Crystal	Symmetry	Theory	Result
Al₈MgY₃	R3m, #160	r2SCAN meta-GGA	⟨q_Bader⟩(Y) 1.39 e; ⟨q_Bader⟩(Mg) 1.51 e; ⟨q_Bader⟩(Al) -0.71 e
AlFe₂Ni₅	I4/mmm, #139	r2SCAN meta-GGA	⟨q_Bader⟩(Fe) 0.34 e; ⟨q_Bader⟩(Ni) -0.54 e; ⟨q_Bader⟩(Al) 2.01 e
Mg2Pd6Cu	P42/mnm	r2SCAN meta-GGA	⟨q_Bader⟩(Mg) 1.60 e; ⟨q_Bader⟩(Pd) -0.55 e; ⟨q_Bader⟩(Cu) 0.10 e
Au₅Ge₂Sb₂	C2/m, #12	r2SCAN meta-GGA	⟨q_Bader⟩(Au) -0.41 e; ⟨q_Bader⟩(Ge) 0.56 e; ⟨q_Bader⟩(Sb) 0.46 e
Sc2Nb2C3	C2/m	r2SCAN meta-GGA	⟨q_Bader⟩(Sc) 1.67 e; ⟨q_Bader⟩(Nb) 1.26 e; ⟨q_Bader⟩(C) -1.96 e
Ni₂ZnZr	Fm-3m, #225	r2SCAN meta-GGA	⟨q_Bader⟩(Zr) 1.55 e; ⟨q_Bader⟩(Ni) -0.75 e; ⟨q_Bader⟩(Zn) -0.05 e
Ba₂BrSb	C2/c, #15	r2SCAN+rVV10	⟨q_Bader⟩(Ba) 1.36 e; ⟨q_Bader⟩(Sb) -1.85 e; ⟨q_Bader⟩(Br) -0.87 e
IrCuZn	P3m1	r2SCAN meta-GGA	⟨q_Bader⟩(Ir) -0.43 e; ⟨q_Bader⟩(Cu) 0.09 e; ⟨q_Bader⟩(Zn) 0.34 e
C₆H₁₆N₂O₆P₂Pb	C2/c, #15	r2SCAN+rVV10	⟨q_Bader⟩(N) -1.08 e; ⟨q_Bader⟩(H) 0.13 e; ⟨q_Bader⟩(Pb) 1.41 e; ⟨q_Bader⟩(C) 0.07 e; ⟨q_Bader⟩(P) 3.65 e; ⟨q_Bader⟩(O) -1.52 e
Cs3RbCd2Cl8	P-3m1	r2SCAN+rVV10	⟨q_Bader⟩(Cs) 0.89 e; ⟨q_Bader⟩(Rb) 0.84 e; ⟨q_Bader⟩(Cd) 1.16 e; ⟨q_Bader⟩(Cl) -0.73 e
AlP₃Rb₆	P2₁/m, #11	r2SCAN+rVV10	⟨q_Bader⟩(Rb) 0.71 e; ⟨q_Bader⟩(Al) 1.88 e; ⟨q_Bader⟩(P) -2.05 e
Zr3Cu4Zn4	Immm	r2SCAN meta-GGA	⟨q_Bader⟩(Zr) 1.34 e; ⟨q_Bader⟩(Cu) -0.69 e; ⟨q_Bader⟩(Zn) -0.32 e
Rh6IrPd	P4/mmm	r2SCAN meta-GGA	⟨q_Bader⟩(Rh) 0.04 e; ⟨q_Bader⟩(Ir) -0.11 e; ⟨q_Bader⟩(Pd) -0.10 e
Al₂AuNi₃	P4/mmm, #123	r2SCAN meta-GGA	⟨q_Bader⟩(Ni) -1.15 e; ⟨q_Bader⟩(Au) -0.40 e; ⟨q_Bader⟩(Al) 1.92 e
Y3C5	P4/mmm	r2SCAN meta-GGA	⟨q_Bader⟩(Y) 1.86 e; ⟨q_Bader⟩(C) -1.12 e
CoGa₂Mg₈	C2/m, #12	r2SCAN meta-GGA	⟨q_Bader⟩(Mg) 1.37 e; ⟨q_Bader⟩(Co) -4.50 e; ⟨q_Bader⟩(Ga) -3.24 e
Ni₆SnTe₂	I4mm, #107	r2SCAN meta-GGA	⟨q_Bader⟩(Ni) -0.06 e; ⟨q_Bader⟩(Sn) 0.53 e; ⟨q_Bader⟩(Te) -0.07 e
Ac₂PaRb₃Te₆	C2/m, #12	r2SCAN+rVV10	⟨q_Bader⟩(Rb) 0.78 e; ⟨q_Bader⟩(Ac) 1.89 e; ⟨q_Bader⟩(Pa) 1.85 e; ⟨q_Bader⟩(Te) -1.33 e
As₂Ba₃O₁₆P₄	C2/c, #15	r2SCAN meta-GGA	⟨q_Bader⟩(Ba) 1.70 e; ⟨q_Bader⟩(As) 1.91 e; ⟨q_Bader⟩(P) 3.85 e; ⟨q_Bader⟩(O) -1.52 e
CeHP	P6₃/mmc, #194	r2SCAN meta-GGA	⟨q_Bader⟩(Ce) 1.73 e; ⟨q_Bader⟩(P) -1.23 e; ⟨q_Bader⟩(H) -0.50 e
Mn₃O₆Sr	Cc, #9	r2SCAN+U	⟨q_Bader⟩(Sr) 1.67 e; ⟨q_Bader⟩(Mn) 1.85 e; ⟨q_Bader⟩(O) -1.20 e
InS₄ScZn	Imma, #74	r2SCAN meta-GGA	⟨q_Bader⟩(Zn) 1.02 e; ⟨q_Bader⟩(Sc) 1.90 e; ⟨q_Bader⟩(In) 1.47 e; ⟨q_Bader⟩(S) -1.10 e
K2CuPd3F12	C2/m	r2SCAN+U	⟨q_Bader⟩(K) 0.93 e; ⟨q_Bader⟩(Cu) 1.43 e; ⟨q_Bader⟩(Pd) 1.52 e; ⟨q_Bader⟩(F) -0.65 e
YAu2Sn	P63/mmc	r2SCAN meta-GGA	⟨q_Bader⟩(Y) 1.84 e; ⟨q_Bader⟩(Au) -1.02 e; ⟨q_Bader⟩(Sn) 0.21 e